DFT results

Q: What does r2SCAN give for tetragonal SrRh2GeSi (P4/nmm, No. 129)?
A: The ε″ (interband, 0.5 eV) is 76, the ε″ (interband, 0.75 eV) is 57, the ε″ (interband, 1 eV) is 40, the ε″ (interband, 1.25 eV) is 36, the ε″ (interband, 1.5 eV) is 24 and the ε″ (interband, 2 eV) is 9.7.

Q: What does r2SCAN+rVV10 give for trigonal LaAuSb (P3m1, No. 156)?
A: The ε″ (interband, 0.5 eV) is 0.00, the ε″ (interband, 0.75 eV) is 0.47, the ε″ (interband, 1 eV) is 13, the ε″ (interband, 1.25 eV) is 15, the ε″ (interband, 1.5 eV) is 20 and the ε″ (interband, 2 eV) is 18.

Q: What does r2SCAN give for tetragonal YSn2Ge (P4/mmm, No. 123)?
A: The ε″ (interband, 3 eV) is 14 and the ε″ (interband, 5 eV) is 6.4.

Q: What does r2SCAN give for orthorhombic Mn5B6 (Cmmm, No. 65)?
A: The ε″ (interband, 0.5 eV) is 65, the ε″ (interband, 0.75 eV) is 44, the ε″ (interband, 1 eV) is 31, the ε″ (interband, 1.25 eV) is 28, the ε″ (interband, 1.5 eV) is 24 and the ε″ (interband, 2 eV) is 19.

Task: estimate the r2SCAN result for hexagonal Hf3Pd2Zn3 (P-62m, No. 189).
Answer: ε″ (interband, 3 eV) 13 and ε″ (interband, 5 eV) 7.9

Q: What does r2SCAN give for tetragonal Sr2AgO2F2 (I4/mmm, No. 139)?
A: The ε″ (interband, 3 eV) is 0.22 and the ε″ (interband, 5 eV) is 1.0.

Task: estimate the r2SCAN result for Sr3Au4In2Ga2 (P-3m1).
Answer: ε″ (interband, 3 eV) 6.8 and ε″ (interband, 5 eV) 4.7

Q: What does r2SCAN give for orthorhombic VCoNiPt (Pmmm, No. 47)?
A: The ε″ (interband, 3 eV) is 20 and the ε″ (interband, 5 eV) is 6.1.